the CF2O adsorbate on W(110) was studied in rev-vdW-DF2 (remark: some starts fell apart, so it may be short-lived), where its shortest bond from adsorbate O to surface W equals 2.21 Å, its shortest bond from adsorbate C to surface W equals 2.26 Å, its O-C bond length within the adsorbate equals 1.50 Å and its C-F bond length within the adsorbate equals 1.38 Å.